DFT results

## LiYGe (F-43m)
r2SCAN+rVV10 results
bulk modulus B_0: 52 GPa

## Ni2PtSi4 (R-3m)
r2SCAN results
bulk modulus B_0: 181 GPa

## Mg4ZnSe5 (P3m1)
r2SCAN+rVV10 results
bulk modulus B_0: 53 GPa

## CaRh2B2 (Fddd)
r2SCAN results
bulk modulus B_0: 162 GPa

## RhSb (Pnma)
r2SCAN results
bulk modulus B_0: 147 GPa

## Ti2FePd9 (P4/mmm)
r2SCAN results
bulk modulus B_0: 192 GPa

## LiPd2Cu5 (Pbam)
r2SCAN results
bulk modulus B_0: 139 GPa

## Ti4O (R-3)
r2SCAN results
bulk modulus B_0: 153 GPa

## Cr4Al (I4/m)
r2SCAN results
bulk modulus B_0: 114 GPa

## Cu2GeTeS2 (Cc)
r2SCAN+rVV10 results
bulk modulus B_0: 73 GPa

## Sc4AgCd3 (P4/mmm)
r2SCAN results
bulk modulus B_0: 77 GPa

## Rb3SbS3 (P2_13)
r2SCAN results
bulk modulus B_0: 16 GPa

## RbSmGeSe4 (P2_12_12_1)
r2SCAN+rVV10 results
bulk modulus B_0: 24 GPa

## Y2IrSi (Amm2)
r2SCAN results
bulk modulus B_0: 99 GPa

## SmTaB4 (Pbam)
r2SCAN+rVV10 results
bulk modulus B_0: 216 GPa

## CdGa2Se2S2 (C2)
r2SCAN+rVV10 results
bulk modulus B_0: 44 GPa